Computed values

With PBEsol on rescaled r²SCAN geometries, we obtain for the bound B–vacancy pair, with the vacancy on the Mo site, in hexagonal MoP [P$\bar{6}$m2] (remark: not checked against measurements) a log10 of the vacancy-to-host-atom ratio at which half of the boron is trapped at 100 °C of -11.2, a log10 of the vacancy-to-host-atom ratio at which half of the boron is trapped at 400 °C of -6.7 and a log10 of the vacancy-to-host-atom ratio at which half of the boron is trapped at 800 °C of -4.6.